Q: What does r2SCAN give for Sr2RhF7(1 0 -2) in #14 (F-terminated, with 2 F, F and F beneath)?
A: The calculated gap at face is 2.20 eV.

Task: estimate the r2SCAN result for Ge and Nb on each other's sites in A15 Nb3Ge in Pm-3n (charge: 0).
Answer: energy to exchange two nearby atoms 0.58 eV

Q: What does r2SCAN give for CoSF(0 0 1) in #10 (S-terminated, with Co beneath, from the bulk band edges)?
A: The electron affinity is 4.45 eV.

Q: What does r2SCAN give for Sr(NO3)2(1 0 0) in #205 (terminated by 2 O, with N, O, Sr, O, N and O beneath)?
A: The filled surface states above valence top is 0.69 eV and the tensile surface stress averaged over directions is 0.5 N/m.

Q: What does r2SCAN give for Ba3Lu2O6 in I4/mmm?
A: The formation energy is -3.27 eV per atom.

Q: What does r2SCAN+rVV10 with HSE06 band edges give for Sb at the Sn position (Sb(Sn)) in SnSiSe3 in #14 (remark: further charges may be stable)?
A: The transition level above valence band (+1/-1) is 1.38 eV and the transition level below conduction band (+1/-1) is 0.83 eV.

Q: What does r2SCAN with HSE06 band edges give for Si on P's site in SrAgP in P63/mmc (in the growth that favours it most)?
A: The formation energy with Fermi level at valence band top (charge 0) is 0.39 eV and the formation energy with Fermi level at valence band top (charge -1) is 0.40 eV.

Q: What does r2SCAN+rVV10 give for Zn(BF4)2(1 0 0) in #15 (F-terminated, with F and BF beneath)?
A: The outer atoms move out from slab middle (F) is 0.02 Å.